Simulation summary

[r2SCAN meta-GGA] Pt₄La₂P₃ [I4̄m2, no. 119]: plasma frequency = 2.82 eV, rms Fermi velocity = 4.47 ×10⁵ m/s, resistivity times mean free path = 33.1 ×10⁻¹⁶ Ω m², lowest plasma frequency = 1.61 eV, highest plasma frequency = 3.26 eV, resistivity times mean free path along best axis = 24.9 ×10⁻¹⁶ Ω m²
[r2SCAN meta-GGA] Ir₄RuY₅ [P4/mmm, no. 123]: states at Fermi level with spin-orbit coupling = 0.33 per eV per atom, cohesive energy with spin-orbit coupling = 5.94 eV/atom
[r2SCAN meta-GGA] NbGaSb [P4/nmm]: electrons per atom (filled shells, Nb 4d) = 4.4, band centre from the Fermi level (filled shells, Nb 4d) = -1.95 eV, electrons per atom (filled shells, Ga 4s) = 1.0, band centre from the Fermi level (filled shells, Ga 4s) = -6.16 eV, electrons per atom (filled shells, Ga 4p) = 2.1, band centre from the Fermi level (filled shells, Ga 4p) = -2.87 eV
[r²SCAN+U shifted to the HSE06 gap] Mg3MnO4 [Pmmm]: refractive index at 589 nm (along a) = 1.81, refractive index at 589 nm (along b) = 1.83, refractive index at 589 nm (along c) = 1.82
[HSE06 hybrid DFT] Hf₂N₂Se [P6₃/mmc, no. 194]: calculated least direct gap = 2.84 eV, calculated band gap with spin-orbit coupling = 1.42 eV, calculated least direct gap with spin-orbit coupling = 2.79 eV
[r2SCAN meta-GGA] CaSr₈Ba₄ [R3̄m, no. 166]: field gradient Vzz (Ca) = 0.56 ×10²¹ V/m², field gradient's asymmetry (Ca) = 0.00, quadrupole coupling size (Ca) = 0.552 MHz, highest NQR line (Ca) = 0.118 MHz
[r²SCAN+rVV10] ordered Ga₀.₅Al₀.₅Sb [R3m, no. 160]: mean Bader basin volume (Ga) = 20.7 Å³, mean Bader basin volume (Al) = 10.1 Å³, mean Bader basin volume (Sb) = 42.3 Å³
[r²SCAN+rVV10] Tl₂KSbBr₆ [R3, no. 146]: mean Bader basin volume (K) = 21.1 Å³, mean Bader basin volume (Tl) = 35.6 Å³, mean Bader basin volume (Sb) = 20.5 Å³, mean Bader basin volume (Br) = 40.9 Å³